DFT results

Within r2SCAN with half a core hole, an O atom (neighbours Ga at 1.84 Å (which has 4 O), Zn at 1.95 Å (4 O), In at 2.07 Å (5 O)) in InGaZnO4 (amorphous) (defect-free, quenched sample 2, 1 eV broadening, energy scale calibrated to ZnO's measured peak) (remark: such values missed their lab check; a learned potential made the glass) is found to have an O K-edge absorption onset at a cross section of 0.25 Mb of 531.83 eV, an E_centroid (O K-edge XAS, 528–548 eV) of 539.11 eV, an energy of the 1st of 4 peaks in the oxygen K-edge X-ray absorption spectrum of 535.5 eV, a hν at the 2nd of 4 O K-edge absorption maxima of 538.4 eV, an O K-edge absorption peak energy (3rd of 4 peaks) of 543.7 eV and an energy of the 4th of 4 peaks in the oxygen K-edge X-ray absorption spectrum of 546.9 eV.
The reaction SiCl4(g) → SiCl3* + Cl* (dissociative adsorption) at the two atoms of one dimer (bare Ge and bare Ge) on hydrogen-passivated (2×1) reconstruction of the germanium (001) surface, outside the reaction site (2.56 nm² cell) was studied in r2SCAN+rVV10, where its transition-state interatomic distance of the Si–Ge bond made in the reaction equals 2.79 Å, its transition-state interatomic distance of the Cl–Ge bond made in the reaction equals 3.72 Å, its R(Si-Cl) in the transition-state geometry, bond broken equals 2.08 Å and its lower bound on the magnitude of the imaginary frequency at the transition state equals 50 cm-1.
TiO2 (α-PbO2 prototype, 8 f.u.) with 2 Y-for-Ti and 1 Mo-for-Ti substitutions (lowest arrangement found, stress-free, space group P1) was studied in r2SCAN+rVV10 (remark: not checked against measurements; the α-PbO2-type cell is partly reconstructed; the α-PbO2-type cell's phonons weren't tested), where its lattice constant along the shortest axis equals 4.702 Å, its intermediate unit-cell length equals 5.071 Å, its length of the longest unit-cell vector equals 5.562 Å, its V_cell/Z equals 33.09 Å³ and its maximum displacement d_max from ideal sites equals 0.63 Å.
An F atom (bonded to Si) of intact adsorbed SiF2 on amorphous SiO2 with 4.1 OH groups/nm² (coverage 0.69 per nm²) was studied in r2SCAN ΔSCF on r2SCAN+rVV10 geometries (remark: its lab check passed, but had no case like this; one small patch, and a learned potential made the glass; the surface is metastable, as it has a lower form; at best metastable, as a reacted form is lower), where its fluorine 1s ionisation energy referred to the adsorbate-free surface's vacuum level after calibration against a single measured line equals 691.24 eV.
Within RPBE + Boltzmann transport, L1₂-ordered AgPt3 (remark: the same calculation in r2SCAN missed its lab check) is found to have an EMFP at 295 K (ρλ product / phonon-limited resistivity) of 7.15 nm and a current-weighted electron MFP at 295 K of 9.67 nm.
gas-phase dissociative attachment (e + Ru(CO)4 → CO + Ru(CO)3⁻) was studied in CCSD(T)//ωB97X-D3(BJ) (remark: not checked against measurements), where its thermochemical threshold at 0 K equals -0.12 eV.
Within ωB97M-V//ωB97X-D3(BJ), the gas-phase dissociative ionization e⁻ + Hf(NMe2)3(NEtMe) → Hf(NMe2)2(NEtMe) + NMe2⁺ + 2 e⁻ (remark: not checked against measurements; a ground state's spin is unsure; the ion is taken intact, though it has a lower isomer) is found to have a thermochemical threshold at 0 K of 13.01 eV.
Within r2SCAN+rVV10, a Cl atom (bonded to Ti; one of 4 alike) of intact adsorbed TiCl4 on amorphous Al2O3 with 7.2 OH per nm² (coverage 0.90 per nm²) (remark: one small patch, and a learned potential made the glass; the surface is metastable, as it has a lower form) is found to have a r(Cl-Ti) of 2.31 Å and a vertical distance above the highest heavy atom of the adsorbate-free surface of 0.1 Å.